| Crystal | Space group | Case | Functional | Remark | Result |
|---|---|---|---|---|---|
| KLiSe | P-6m2 | - | PBEsol | - | formation energy -1.14 eV/atom |
| GeSi3 | P-4m2 | (001) biaxial strain, ε_∥ = +1.5%, ε_⊥ = 0 | sX-LDA | - | calculated smallest direct gap 0.802 eV |
| ScAlO2Cl2 | Pmm2 | - | r2SCAN+D3(BJ) | without LO-TO splitting | highest zone-center phonon 701 cm-1 |
| Au2SiTe3 | Cmc2_1 | - | r2SCAN+D3(BJ) | - | formation energy 0.02 eV/atom |
| Ge3Si | Pmma | -3% biaxial strain in the (010) plane | rSCAN | - | volume 21.2 Å³/atom |
| quaternary Heusler MnCoNiSn | F-43m | - | LDA | - | density of states within about 0.2 eV of the Fermi level 0.938 states/eV per atom; mean Fermi velocity 3.071 10⁵ m/s; spin polarisation near the Fermi level -43.02 %; largest spin moment on one atom 3.295 μB |
| LiIrO2 | P-3m1 | - | r2SCAN | - | lowest optical phonon at the zone centre (negative if imaginary) -175.6 cm⁻¹; mean electronic relative permittivity 5.572; long-wavelength refractive index (mean over directions) 2.361; birefringence (extraordinary less ordinary index) -0.590 |
| NbWSSe3 | P3m1 | at 8 GPa | rVV10 | - | density of states within about 0.2 eV of the Fermi level 0.479 states/eV per atom |